Compound, Symmetry, Functional, Result
W2SSe3, "P3m1, no. 156", r2SCAN+D3(BJ), mass per unit volume 8.874 g/cm3; average nearest-neighbor distance ⟨dNN⟩ 2.490 Å; lattice parameter a 3.265 Å; c-axis lattice parameter 12.90 Å; mean bond length between the W site and its 6 nearest neighbours 2.499 Å
GaAl5P5As, "P1, no. 1", GGA-PBEsol, cell volume per atom 21 A^3/atom